According to RPBE on rescaled r2SCAN geometries, a free-standing 0.65 nm thick (0001) film of Os (space group P63/mmc) (3 atomic layers, with 7.7 H atoms/nm² adsorbed in an ordered layer on the top face, 300 K, current along [1-100]) (remark: not checked against measurements) has a ballistic conductance per width (Fermi level shifted by -0.2 eV) of 10.4 G₀/nm, a ballistic conductance per width (Fermi level shifted by -0.1 eV) of 10.7 G₀/nm, a ballistic conductance per width (Fermi level shifted by +0.1 eV) of 11.3 G₀/nm and a ballistic conductance per width (Fermi level shifted by +0.2 eV) of 11.1 G₀/nm.

At the r2SCAN meta-GGA level, a freestanding 0.5 nm (0001) film of Cu2Al3 (space group P-3m1, #164) (slab of 5 atomic planes cleaved to leave Al 0.95 Å above the underlying Cu plane on each face, conduction along [1-100] at 300 K) (remark: not checked against measurements) shows a ballistic conductance per width (Fermi level shifted by -0.2 eV) of 7.59 G₀/nm, a ballistic conductance per width (Fermi level shifted by -0.1 eV) of 7.61 G₀/nm, a ballistic conductance per width (Fermi level shifted by +0.1 eV) of 6.63 G₀/nm and a ballistic conductance per width (Fermi level shifted by +0.2 eV) of 5.86 G₀/nm.

At the PBEsol on rescaled r2SCAN geometries level, a freestanding 0.7 nm (001) film of diplatinum silicide (space group I4/mmm, #139) (5 atomic planes, both outermost planes Si, [110] transport at 300 K) (remark: not checked against measurements) shows a ballistic conductance per width of 6.14 G₀/nm, a ballistic conductance per cross-sectional area of 0.686 ×10¹⁵ S/m², a ratio to the bulk's ballistic conductance per area of 1.27 and a ratio to the bulk's conductivity (at the same constant relaxation time) of 0.768.

At the RPBE on rescaled r2SCAN geometries level, a freestanding 0.59 nm (101) film of molybdenum disilicide (space group I4/mmm, #139) (6 atomic planes, both sides ending in Si 0.99 Å above the adjacent Mo plane as cut, ordered N overlayer adsorbed on the upper side at 7.4 atoms nm⁻², current in the [1-1-1] direction at 300 K) (remark: not checked against measurements; partly reconstructed from the ideal cut; functionals differ widely on its moments) shows a ballistic conductance per width (Fermi level shifted by -0.2 eV) of 3.62 G₀/nm, a ballistic conductance per width (Fermi level shifted by -0.1 eV) of 3.41 G₀/nm, a ballistic conductance per width (Fermi level shifted by +0.1 eV) of 3.74 G₀/nm and a ballistic conductance per width (Fermi level shifted by +0.2 eV) of 3.65 G₀/nm.

At the RPBE on rescaled r2SCAN geometries level, a free-standing 1.14 nm thick (110) film of TiSi2 (space group Cmcm) (20 atomic layers, both faces Si-terminated and cut 0.40 Å above the next Si layer, 300 K, current along [001]) (remark: not checked against measurements) shows a ballistic conductance per width of 4.13 G₀/nm, a ballistic conductance per cross-sectional area of 0.278 ×10¹⁵ S/m², a ratio to the bulk's ballistic conductance per area of 0.761 and a ratio to the bulk's conductivity (at the same constant relaxation time) of 0.392.

According to PBEsol + non-self-consistent spin-orbit coupling on rescaled r2SCAN geometries, a freestanding 0.66 nm (112) film of niobium phosphide (space group I41md, #109) (thickness: 6 atomic layers, non-equivalent faces, top termination: Nb, top-side adsorbate: O (ordered, 3.4 atoms/nm²), T = 300 K, J ∥ [11-1]) (remark: not checked against measurements) has a ballistic conductance per width of 2.13 G₀/nm, a ballistic conductance per cross-sectional area of 0.253 ×10¹⁵ S/m², a ratio to the bulk's ballistic conductance per area of 7.17 and a ratio to the bulk's conductivity (at the same constant relaxation time) of 4.42.

According to r2SCAN meta-GGA, a freestanding 1.19 nm (110) film of ScAl (space group Pm-3m, #221) (conduction along [1-10] at 300 K, 5 atomic planes thick) (remark: not checked against measurements) has a ballistic conductance per width of 5.58 G₀/nm, a ballistic conductance per cross-sectional area of 0.362 ×10¹⁵ S/m², a ratio to the bulk's ballistic conductance per area of 0.937 and a ratio to the bulk's conductivity (at the same constant relaxation time) of 0.701.

According to PBEsol on rescaled r2SCAN geometries, a freestanding 1.12 nm (0001) film of rhenium (space group P63/mmc, #194) (conduction along [11-20] at 300 K, 5 atomic planes thick) (remark: not checked against measurements) has a ballistic conductance per width of 18.8 G₀/nm, a ballistic conductance per cross-sectional area of 1.31 ×10¹⁵ S/m², a ratio to the bulk's ballistic conductance per area of 1.13 and a ratio to the bulk's conductivity (at the same constant relaxation time) of 1.29.

At the PBEsol on rescaled r2SCAN geometries level, a freestanding 1.28 nm (0001) film of tungsten carbide (space group P-6m2, #187) (9 atomic layers thick, W-terminated top and bottom, top side covered with 6.8 ordered H adatoms per nm², current in the [11-20] direction at 300 K) (remark: not checked against measurements) shows a ballistic conductance per width (Fermi level shifted by -0.2 eV) of 6.89 G₀/nm, a ballistic conductance per width (Fermi level shifted by -0.1 eV) of 6.95 G₀/nm, a ballistic conductance per width (Fermi level shifted by +0.1 eV) of 7.25 G₀/nm and a ballistic conductance per width (Fermi level shifted by +0.2 eV) of 7.60 G₀/nm.

At the RPBE on rescaled r2SCAN geometries level, a free-standing 0.68 nm thick (11-20) film of Ru (space group P63/mmc) (5 atomic layers, with 5 F atoms/nm² adsorbed in an ordered layer on the top face, 300 K, current along [0001]) (remark: not checked against measurements; functionals differ widely on its moments) shows a ballistic conductance per width of 7.78 G₀/nm, a ballistic conductance per cross-sectional area of 0.881 ×10¹⁵ S/m², a ratio to the bulk's ballistic conductance per area of 0.534, a ratio to the bulk's conductivity (at the same constant relaxation time) of 0.209, a share of the ballistic conductance in the majority spin channel of 53 % and a ratio to the clean film's ballistic conductance (along the same crystal direction) of 0.655.

At the PBEsol on rescaled r2SCAN geometries level, a freestanding 1.21 nm (110) film of rhodium (space group Fm-3m, #225) (9 atomic planes, ordered array of 9.8 N adatoms per nm² on the upper surface, at 300 K, current flow in the [001] direction) (remark: not checked against measurements; functionals differ widely on its moments) shows a ballistic conductance per width of 17.4 G₀/nm, a ballistic conductance per cross-sectional area of 1.12 ×10¹⁵ S/m², a ratio to the bulk's ballistic conductance per area of 0.470, a ratio to the bulk's conductivity (at the same constant relaxation time) of 0.198 and a ratio to the clean film's ballistic conductance (along the same crystal direction) of 0.694.

At the PBEsol on rescaled r2SCAN geometries level, a freestanding 0.64 nm (110) film of triniobium aluminide (space group Pm-3n, #223) (slab of 7 atomic planes cleaved to leave Nb 0.92 Å above the underlying Al plane on each face, conduction along [1-10] at 300 K) (remark: not checked against measurements) shows a ballistic conductance per width of 4.07 G₀/nm, a ballistic conductance per cross-sectional area of 0.494 ×10¹⁵ S/m², a ratio to the bulk's ballistic conductance per area of 0.497 and a ratio to the bulk's conductivity (at the same constant relaxation time) of 0.522.

At the RPBE on rescaled r2SCAN geometries level, a freestanding 1.77 nm (111) film of ruthenium monosilicide (space group Pm-3m, #221) (21 atomic planes, both outermost planes Si, [10-1] transport at 300 K) (remark: not checked against measurements) shows a ballistic conductance per width (Fermi level shifted by -0.2 eV) of 10.6 G₀/nm and a ballistic conductance per width (Fermi level shifted by +0.1 eV) of 8.53 G₀/nm.

According to PBEsol + non-self-consistent spin-orbit coupling on rescaled r2SCAN geometries, a freestanding 1.76 nm (110) film of Os2Al3 (space group I4/mmm, #139) (conduction along [1-10] at 300 K, 8 atomic planes thick) (remark: not checked against measurements) has a ballistic conductance per width (Fermi level shifted by -0.2 eV) of 10.9 G₀/nm, a ballistic conductance per width (Fermi level shifted by -0.1 eV) of 12.0 G₀/nm, a ballistic conductance per width (Fermi level shifted by +0.1 eV) of 9.58 G₀/nm and a ballistic conductance per width (Fermi level shifted by +0.2 eV) of 7.08 G₀/nm.

At the PBEsol on rescaled r2SCAN geometries level, a freestanding 0.74 nm (10-11) film of vanadium disilicide (space group P6222, #180) (16 atomic planes thick, silicon outermost on each side, initially 0.60 Å from the silicon plane beneath, conduction along [11-2-3] at 300 K) (remark: not checked against measurements; functionals differ widely on its moments) shows a ballistic conductance per width (Fermi level shifted by -0.2 eV) of 2.73 G₀/nm, a ballistic conductance per width (Fermi level shifted by -0.1 eV) of 2.69 G₀/nm, a ballistic conductance per width (Fermi level shifted by +0.1 eV) of 2.07 G₀/nm and a ballistic conductance per width (Fermi level shifted by +0.2 eV) of 2.20 G₀/nm.

According to r2SCAN meta-GGA, a freestanding 1.11 nm (001) film of nickel monosilicide (space group Pnma, #62) (16 atomic planes, both sides ending in Si 0.59 Å above the adjacent Ni plane as cut, ordered N overlayer adsorbed on the upper side at 5.9 atoms nm⁻², current in the [100] direction at 300 K) (remark: not checked against measurements) has a ballistic conductance per width (Fermi level shifted by -0.2 eV) of 5.59 G₀/nm, a ballistic conductance per width (Fermi level shifted by -0.1 eV) of 5.98 G₀/nm, a ballistic conductance per width (Fermi level shifted by +0.1 eV) of 6.48 G₀/nm and a ballistic conductance per width (Fermi level shifted by +0.2 eV) of 7.01 G₀/nm.